Calculations on Mg2GeSiN4 in P21 (+1% biaxial strain in the (010) plane, other dimensions held) with PBE0@PBE yield a calculated bandgap energy of 5.34 eV.
Calculations on Zn2InGaO5 in P63/mmc (+4.5% biaxial strain in the (0001) plane) with SevenNet-l3i5 (machine-learned potential) yield a cell volume per atom of 12.8 Å3/atom.
With PET-OMat-S (machine-learned potential), we obtain for Li2AgBi in F-43m a formation enthalpy of -0.35 eV/atom.
With DFT (PBE), we obtain for bcc indium an electronic DOS in a window of about ±0.2 eV centered on the Fermi energy of 0.481 states/eV per atom, a Fermi-surface average of vF of 14.35 10⁵ m/s, a stiffness matrix element C11 of 34.60 GPa, a stiffness matrix element C12 of 35.70 GPa and a stiffness matrix element C44 of 9.27 GPa.
With DFT (PBEsol), we obtain for ordered Si0.5Ge0.5 in Imm2 (-0.8% uniaxial strain along [100]) a unit cell dimension a of 3.891 Å, a length of lattice vector b of 3.925 Å, a c of 27.71 Å, a mass density of 3.953 g/cc, an average distance from each atom to its closest neighbor of 2.386 Å and a minimum first-shell distance around Ge of 2.391 Å.
Calculations on Cu3In2AlO6 in C2/m (+2% uniaxial strain along [100]) with AM05 yield a calculated bandgap energy of 0.59 eV.
Calculations on SnGeSi2O8 in C2 (+0.8% uniaxial strain along [100]) with DFT (PBEsol) yield a cell volume per atom of 15.4 Å3/atom.
Calculations on InGaAl2S6 in P-3m1 with r2SCAN meta-GGA (remark: doubtful: it includes the strain energy of another functional's geometry) yield a formation enthalpy of -0.86 eV/atom.
Calculations on HfNb3Si3Ge in Pm with DFT (PBE) yield a mass density of 7.845 g/cc, an average distance from each atom to its closest neighbor of 2.548 Å, a unit cell dimension a of 5.126 Å, a length of lattice vector b of 3.777 Å, a c of 6.715 Å and an interaxial angle β in the conventional cell of 90.49 °.
Calculations on Mn5Pd in P-3m1 (on the lattice of Co5Pd) with DFT (PBEsol) (remark: doubtful) yield an electronic DOS in a window of about ±0.4 eV centered on the Fermi energy of 1.372 states/eV per atom.
With PET-OMat-S (machine-learned potential), we obtain for Li2F in P-3m1 a cell volume per atom of 12.1 Å3/atom.
With DFT (PBE), we obtain for CrWCN in R3m a magnetic moment per atom of 0.25 μB per atom.
Calculations on Li2TaNbO6 in R-3 with rSCAN (remark: doubtful: it includes the strain energy of another functional's geometry) yield a formation enthalpy of -2.86 eV/atom.
Calculations on thallium fluoride in Pm-3m with DFT (PBEsol) yield a mass density of 10.12 g/cc, an average distance from each atom to its closest neighbor of 2.877 Å, a unit cell dimension a of 3.322 Å and a mean bond length between the F site and its 8 nearest neighbours of 2.877 Å. As measured, TlF (Pbcm) has a density of 8.23 g/cm³ (277 K).
Calculations on paraelectric lithium tantalate (-1% uniaxial strain along [0001]) with DFT (PBEsol) yield a strain energy per atom of 0.713 meV atom⁻¹ and a uniaxial stress (tension positive) of -2.235 GPa.
With DFT (PBE), we obtain for Cu2O in Pn-3m (+2.4% biaxial strain in the (110) plane) a lowest optical phonon frequency at Γ (imaginary shown as negative) of 56.32 cm⁻¹.
With DFT (PBEsol), we obtain for Nb5Si3 in P63/mcm (remark: doubtful: the average over energy may be far from the value at the Fermi level itself, and can even change the other way) an electronic DOS in a window of about ±0.4 eV centered on the Fermi energy of 0.689 states/eV per atom.
Calculations on an isolated sheet of SnSSe (-2.4% uniaxial strain along a shortest lattice vector) with r2SCAN meta-GGA yield a hole effective mass mh* harmonically averaged over directions of 0.358 m_0, a strain energy per atom of 5.502 meV atom⁻¹ and a uniaxial stress (tension positive) of -1.827 N/m.
With DFT (PBEsol), we obtain for Pb7Bi4Se13 in C2/m (-1% uniaxial strain along [100]) a hole effective mass mh* harmonically averaged over directions of 0.903 m_0, a strain energy per atom of 0.366 meV atom⁻¹ and a uniaxial stress (tension positive) of -0.404 GPa.
Calculations on ZrTiN2 in P4/mmm with DFT (PBE) yield a cell volume per atom of 11.0 Å3/atom.
Calculations on InGaAlN3 in P3m1 with DFT (PBE) yield a unit cell dimension a of 3.299 Å, a c of 16.24 Å, a mass density of 5.500 g/cc and an average distance from each atom to its closest neighbor of 1.965 Å.
Calculations on sodium hydride in Fm-3m (-1% biaxial strain in the (001) plane) with SCAN yield a strain energy per atom of 0.644 meV atom⁻¹ and an average in-plane stress (σxx + σyy)/2 (tensile > 0) of -0.605 GPa.
Calculations on Ti3Mo3C2P4 in P-3m1 with DFT (PBEsol) (remark: without LO-TO splitting) yield a highest phonon wavenumber at q = 0 (without LO–TO splitting) of 571 cm⁻¹.
With DFT (PBE), we obtain for CuPt-ordered GaP0.5As0.5 (+0.75% biaxial strain in the (11-20) plane) a strain energy per atom of 1.164 meV atom⁻¹ and an average in-plane stress (σxx + σyy)/2 (tensile > 0) of 1.129 GPa.
Calculations on ordered AlAs0.5Sb0.5 in R3m with HSE06@PBE yield a calculated direct gap Eg,dir of 1.079 eV.
Calculations on LiBaV2F11 in I4/m with PBE+U yield a largest local magnetic moment (spin contribution) of 1.030 Bohr magnetons.
Calculations on rutile SnO2 in P42/mnm (-1.5% uniaxial strain along [001]) with DFT (PBE) yield a mean strain normal to the load axis of 0.552 %.
With DFT (PBEsol), we obtain for Hf2VRh in P4/mmm (P4/mmm order with 67% unlike pairs) (remark: doubtful) a total energy with respect to the P4/mmm configuration with 33% unlike-atom pairs of 28.57 meV atom⁻¹.
With GW (G0W0 from PBE), we obtain for 4H-GeC in P63mc (+2% biaxial strain in the (0001) plane, other dimensions held) a calculated direct gap Eg,dir of 3.463 eV.
Calculations on NbVO5 in Cm with r2SCAN meta-GGA yield a calculated direct gap Eg,dir of 2.258 eV.
With DFT-LDA, we obtain for YInN2 in P21/m (remark: doubtful: it includes the strain energy of another functional's geometry) a formation enthalpy of -1.09 eV/atom.
With r2SCAN meta-GGA, we obtain for ZrGeSi2O8 in C2 (remark: doubtful) a hole effective mass mh* harmonically averaged over directions of 3.271 m_0.